DFT results

- Nb2Mo3Se10 (Cm), at 1 GPa: GFN1-xTB (tight binding) (remark: doubtful: the average over energy may be far from the value at the Fermi level itself, and can even change the other way) N(E) within ~0.4 eV of E_F 0.634 states/eV per atom
- orthorhombic Al2In3B3P8 (P222), ε_biax = +2% in the (010) plane, all other strains zero: PBEsol directional harmonic mean hole mass ⟨1/m_h*⟩⁻¹ 0.240 m_0, strain energy per atom 9.641 meV/atom, average in-plane normal stress (+ tensile, − compressive) 4.141 GPa
- Mo3Se2S2Te2 (Cm), at 1.5 GPa: r2SCAN+rVV10 lattice parameter a 13.08 Å, cell length b 3.324 Å, lattice constant c 10.05 Å, calculated density 6.847 g/cm3, mean distance to the closest neighbouring atom 2.499 Å, minimum distance from S to its nearest neighbors 2.406 Å
- orthorhombic NiEu (Cmcm), fixed EuPd cell: PBEsol+SOC (remark: doubtful: the average over energy may be far from the value at the Fermi level itself, and can even change the other way) N(E) within ~0.2 eV of E_F 3.415 states/eV per atom
- tetragonal In2CaO4 (I4/mmm): LDA (remark: doubtful: it includes the strain energy of another functional's geometry) E_f -2.14 eV atom⁻¹
- rhombohedral Al4RuCo2 (R3m): HSE06 calculated E_g 0.00 eV
- monoclinic AlPd3PtIr3 (C2/c): r²SCAN (remark: without LO-TO splitting) highest-frequency Γ mode without LO–TO splitting 275 1/cm
- rhombohedral Ga2CaGeO6 (R-3): HSE06 E_f -2.18 eV atom⁻¹